Calculated properties

orthorhombic La₆Co₂Ga (Immm) by r²SCAN → formation energy -0.17 eV per atom